DFT results

ScInN2 (space group I4_1/amd, no. 141), (001) face, 4.5 Å film by DFT-PBEsol -> VBM depth below vacuum 3.84 eV
PbSiC2 (space group R3m, no. 160), neutral antisite silicon on the lead sublattice, under -1% of biaxial strain in the (0001) plane (on the ordered crystal's own axes), 28-atom cell, from the pure elements by DFT-PBE (remark: doubtful) -> energy of formation -4.08 eV
WNbO4 (space group Cmmm, no. 65), (010) face, 3.5 Å film by DFT-PBE -> mean density of states in a window of roughly ±0.2 eV centred on EF 0.526 states/eV per atom
GeCSi10 (space group Cm, no. 8) by PET-OMAD-S (machine-learned potential) -> isotropic shear modulus μ (Hill approximation) 56.02 GPa, E_VRH 140.4 GPa, maximum zone-centre phonon frequency ω_max of the modelled cell 677.0 cm^-1, Poisson's ratio from the Hill-averaged bulk and shear moduli 0.253, HV (empirical estimate) 8.460 GPa, speed of sound (longitudinal, polycrystalline) 7.855 km s⁻¹
Zr2V3Zn (space group R-3m, no. 166) by DFT-PBE -> density 6.636 g/cm^3, average nearest-neighbor distance ⟨dNN⟩ 2.715 Å, a-axis length 5.092 Å, unit cell dimension c 13.40 Å, V–neighbour distance averaged over the 6 closest atoms 2.588 Å, Zn–neighbour distance averaged over the 6 closest atoms 2.673 Å
PdAu2 (space group Cmcm, no. 63) by DFT-PBE -> mean density of states in a window of roughly ±0.2 eV centred on EF 0.320 states/eV per atom
Pb4SnSe5 (space group I4/mmm, no. 139), (100) face, 4.3 Å film by DFT (LDA) -> average nearest-neighbor distance ⟨dNN⟩ 2.774 Å, vertical distance between the film's topmost and bottommost nuclei 2.179 Å, smallest interatomic separation 2.735 Å
PdNiGeSi (space group P2_1/m, no. 11), (010) face, 6.9 Å film by DFT-PBE (remark: doubtful: it includes the strain energy of another functional's geometry) -> specific surface energy 1.50 J/m2
CoNiSi4 (space group P4/mmm), Ru substituting for Co, 1 in 4 by AM05 (remark: doubtful: it includes the strain energy of another functional's geometry) -> energy of substitution 1.02 eV
B6As (space group R-3m) by DFT-PBEsol -> a-axis length 6.126 Å, unit cell dimension c 11.84 Å, density 3.620 g/cm^3, average nearest-neighbor distance ⟨dNN⟩ 1.781 Å, smallest interatomic separation 1.725 Å [lab value: a = 6.142, c = 11.892 Å (rhombohedral, hexagonal axes), density 3.583 g/cm³ (boron carbide type, rhombohedral, 300 K, X-ray)]
Be8SbTe7 (space group Fmm2, no. 42), close pair by DFT-PBE -> total magnetic moment per cell 0.000 μ_B, largest on-site spin moment 0.000 μ_B
Ga3AlN4 (space group C2/m) by DFT-PBE -> a-axis length 9.899 Å, b lattice parameter 2.984 Å, unit cell dimension c 5.172 Å
MgTaNbO6 (space group P-421m), (100) surface, 9.5 Å film by DFT-PBEsol -> electron affinity (EA) 5.16 eV
CsTiBr3 (space group P63/mmc) by DFT-PBE -> ΔEf -1.50 eV per atom
TiSn2S4Se2 (space group Cm, no. 8) by DFT (LDA) -> ΔEf -0.70 eV per atom
PtFeCo6 (space group Fm-3m, no. 225) by EAM (force field) -> volume 11.4 Å3/atom